compound, case, method, remark, result
clean TiN(100), "reaction GaCl3 → GaCl2* + Cl* at a full inhibitor layer of butanethiol (bound by BuSH → C4H9S* + ½ H2; 5.6 per nm²), less one molecule per cell,, surface cell area 1.78 nm²", r2SCAN+rVV10, "not checked against measurements; from a constrained structure, not a true saddle; other bonds change too; the reference layer relaxed to a lower form; the top may be a constrained point on the way into the layer", "TS energy relative to separated reactants 0.06 eV; change in transition-state energy on inhibition, inhibited minus uninhibited, most favourable site on each surface 3.11 eV"
amorphous SiO2 with 4.1 OH/nm², "reaction Ru(tmm)(CO)3 → Ru(tmm)(CO)2* + CO (Ru(tmm)(CO)3 = tricarbonyl(trimethylenemethane)ruthenium) at a full inhibitor layer of octylphosphonic acid (bound by OctPO3H2 + OH* → PC8H18O3* + H2O; 4.1 per nm²), supercell area 1.45 nm², p_gas = 10 Pa", transition-state theory on rev-vdW-DF2//r2SCAN+rVV10, "not checked against measurements; from a constrained structure, not a true saddle; one patch of a glass that a learned potential made; the slab has a lower form; with estimated vibrations", base-10 logarithm of the unimolecular rate constant from the adsorbed state in s⁻¹ at 250 °C -51.2
clean Ru(10-10) surface, "tetrakis(dimethylamido)hafnium adsorbed on a full inhibitor layer of (dimethylamino)trimethylsilane (bound by SiMe3(NMe2) → SiC5H14N* + ½ H2; 2.2 per nm²), surface cell area 0.92 nm²", transition-state theory on r2SCAN+rVV10, "not checked against measurements; crowded by its periodic images; its electronic state is in doubt; r2SCAN+rVV10's magnetism here may be an artefact; the inhibitors move aside, over an unknown barrier; with estimated vibrations", activation energy of non-dissociative desorption at 250 °C (Arrhenius) 1.00 eV; log10(ν_des / s⁻¹) for desorption of the intact molecule at 250 °C 19.1; log10 of the molecular desorption rate constant in s⁻¹ at 150 °C 7.1; log10 of the molecular desorption rate constant in s⁻¹ at 250 °C 9.4; log10 of the molecular desorption rate constant in s⁻¹ at 350 °C 11.0
amorphous HfO2 with 6.7 OH/nm², "reaction LaCp3 → La(C5H5)2* + C5H5* (LaCp3 = tris(cyclopentadienyl)lanthanum), supercell area 1.19 nm², p_gas = 10 Pa", transition-state theory on ωB97M-V//r2SCAN+rVV10, "r2SCAN+rVV10 missed its lab check on sticking probabilities; one patch of a glass that a learned potential made; the product can fall back, so it assumes a further step that takes 1 s; with estimated vibrations", "log₁₀ of the net reaction rate per surface site (s⁻¹) at 150 °C, side reactions ignored -2.8; log₁₀ of the net reaction rate per surface site (s⁻¹) at 250 °C, side reactions ignored -2.3; log₁₀ of the net reaction rate per surface site (s⁻¹) at 350 °C, side reactions ignored -3.3; log₁₀ of the net reaction rate per surface site (s⁻¹) at 450 °C, side reactions ignored -4.9"
clean W(110) surface, "reaction Hf(NMe2)4 → Hf(NMe2)3* + NMe2* (Hf(NMe2)4 = tetrakis(dimethylamido)hafnium) at a full inhibitor layer of aniline (bound by aniline → C6H6N* + ½ H2; 2.7 per nm²), supercell area 1.48 nm², p_gas = 10 Pa", transition-state theory on optB88-vdW//r2SCAN+rVV10, "not checked against measurements; the inhibitors move aside, over an unknown barrier; the product can fall back, so it assumes a further step that takes 1 s; with estimated vibrations", "log₁₀ of the net reaction rate per surface site (s⁻¹) at 150 °C, side reactions ignored -16.8; log₁₀ of the net reaction rate per surface site (s⁻¹) at 250 °C, side reactions ignored -15.8; log₁₀ of the net reaction rate per surface site (s⁻¹) at 350 °C, side reactions ignored -16.3"
clean Mo(110) surface, "reaction Ru(acac)2(CO)2 → C12H13O6Ru* + H* (by C-H scission; Ru(acac)2(CO)2 = bis(acetylacetonato)dicarbonylruthenium), supercell area 1.54 nm², p_gas = 10 Pa", transition-state theory on rev-vdW-DF2//r2SCAN+rVV10, this method missed its lab check on sticking probabilities; a lower path may exist; the adsorbed molecule has a nearly broken bond; with estimated vibrations, kB T² d ln k/dT for the reaction from the adsorbed state at 250 °C 0.45 eV; base-10 logarithm of the unimolecular rate constant from the adsorbed state in s⁻¹ at 250 °C 7.6
clean Cu(111) surface, "reaction Ta(NtBu)(NMe2)3 → Ta(NtBu)(NMe2)2* + NMe2* (Ta(NtBu)(NMe2)3 = (tert-butylimido)tris(dimethylamido)tantalum) at a full inhibitor layer of butanethiol (bound by BuSH → C4H9S* + ½ H2; 6.1 per nm²), less one molecule per cell,, supercell area 1.48 nm², p_gas = 10 Pa", transition-state theory on rev-vdW-DF2//r2SCAN+rVV10, "not checked against measurements; a product has no bond to the surface, and might desorb; a surface atom is drawn up, over an unknown barrier; an inhibitor lifts off the surface, over an unknown barrier; an unconfirmed saddle; includes a rearrangement of the surface; the inhibitors move aside, over an unknown barrier; the product can fall back, so it assumes a further step that takes 1 s; with estimated vibrations", "log₁₀ of the net reaction rate per surface site (s⁻¹) at 150 °C, side reactions ignored -31.8; log₁₀ of the net reaction rate per surface site (s⁻¹) at 250 °C, side reactions ignored -28.8; log₁₀ of the net reaction rate per surface site (s⁻¹) at 350 °C, side reactions ignored -26.7"
amorphous Al2O3 slab terminated by 7.2 F per nm², "tetrakis(ethylmethylamido)hafnium adsorbed, surface cell area 2.22 nm²", rev-vdW-DF2//r2SCAN+rVV10, not checked against measurements; includes a rearrangement of the surface; one patch of a glass that a learned potential made; the slab has a lower form, "molecular E_ads, negative for exothermic adsorption -2.65 eV"